* MgZn2O3 (Cc), (010) surface, 9.6 Å thin film: HSE06 ionization energy 6.59 eV
* SrZrO3 (C2/c), (110) surface, 11.1 Å film: r²SCAN ionization energy 4.88 eV
* CsGaSe2 (C2/c), (100) surface, 10.5 Å film: PBEsol ionization energy 4.84 eV
* CaMnCl4, point defect Ga(Mn) in a sheet, site fraction 1/6: r²SCAN ionization energy 5.75 eV
* Mo3S5Te (Cm), sheet, 2 layers: HISS (remark: doubtful) ionization energy 4.98 eV
* RbMgSbBr6 (P312), (11-20) surface, 7.1 Å thin film: HSE06 ionization energy 7.58 eV
* Bi2O2Se (bismuth oxyselenide) (C2/c), (100) surface, 8.3 Å thin film: HISS+SOC ionization energy 5.27 eV; vs lab value: Bi2O2Se (I4/mmm): ionisation energy 5.1 eV (n-type, valence band level)
* Li5CuO4, film with its surfaces parallel to the (100) planes, slab thickness of about 10 Å, surface indexed in the ordered cell: PBEsol ionization energy 4.26 eV
* RbAlO2 (rubidium aluminate) (I-42d), (110) surface, 15.8 Å thin film: PBEsol ionization energy 4.73 eV
* Ca2In2S5 (P-3m1), ultrathin sheet, N = 2 layers: HSE06+D3 ionization energy 6.24 eV
* RbHS (rubidium bisulfide) (R3m), (11-20) surface, 10.3 Å thin film: HSE12s ionization energy 5.39 eV
* K2AuAgO4 (Amm2), (010) surface, 8.6 Å thin film: r²SCAN ionization energy 3.94 eV
* Sc2CrH6 (Fm-3m), (111) surface, 3.7 Å thin film: HSE06 ionization energy 3.46 eV
* Sb2Te3 (diantimony tritelluride) (P-3m1), ultrathin sheet, 1-layer-thick film: HISS ionization energy 5.37 eV
* Ca2CdAs2 (Cmc2_1), (010) surface, 16.2 Å thin film: HSE06 ionization energy 3.61 eV
* RbTiSe2, (001) film, about 8 Å thick (on the ordered crystal's own axes), with Te for the outermost Se: r²SCAN ionization energy 4.68 eV
* HfSnPtSe6, vanadium substituting for tin in a sheet, site fraction 1/4: r²SCAN ionization energy 5.99 eV
* BaAgBiS3 (P2_1/m), (100) surface, 8.2 Å thin film: rev-vdW-DF2 ionization energy 5.00 eV
* In3Ga2As3Sb2 (Imm2), (100) surface, 8.6 Å film: PBEsol ionization energy 4.60 eV
* Ag2GeO3 (silver metagermanate) (Cmc2_1), (100) surface, 4.8 Å thin film: PBEsol ionization energy 5.58 eV
* NaMnSi2O6 clinopyroxene, (110) surface, 12.6 Å thin film: HISS ionization energy 7.85 eV
* LuBiO4 (P2/c), (001) surface, 5.4 Å thin film: HISS ionization energy 9.03 eV
* Y2SSe2 (Immm), (010) surface, 11.2 Å film: mBEEF ionization energy 5.98 eV
* RbKNaSb (P-3m1), (10-10) surface, 9.7 Å thin film: r²SCAN ionization energy 2.41 eV